{"formula": "interstitial H in amorphous In-Si oxide (In:Si = 14:1)", "case": "charge +1, as a hydroxyl whose O is bonded to In at 2.19 Å, In at 2.22 Å, In at 2.32 Å, with the next O 2.15 Å from H", "xc": "r2SCAN meta-GGA", "remark": "a learned potential made the glass; this method's wavenumbers just missed their lab check", "O-H stretching frequency in the harmonic approximation [1/cm]": 3695, "O-H bond length [Å]": 0.968, "Bader atomic charge of H [e]": 0.57}
{"formula": "hydrogen interstitial defect in amorphous In-Sn-Zn oxide of metal composition In:Sn:Zn = 3:1:2", "case": "charge -1, as a hydroxyl whose O is bonded to Zn at 1.99 Å, Sn at 2.08 Å, with the next O 1.69 Å from H", "xc": "r2SCAN meta-GGA", "remark": "a learned potential made the glass; this method's wavenumbers just missed their lab check", "O-H stretching frequency in the harmonic approximation [1/cm]": 2950, "O-H bond length [Å]": 1.004, "Bader atomic charge of H [e]": 0.64}